Simulation summary

According to r2SCAN+U, a random alloy of YTi0.5Fe0.5O3 (Pnma) has an average magnitude of the local Fe spin moment (atomic spheres) of 3.37 Bohr magnetons.

According to r2SCAN meta-GGA, a random alloy of B0.967Cr0.033As (F-43m) has an average magnitude of the local Cr spin moment (atomic spheres) of 2.59 Bohr magnetons.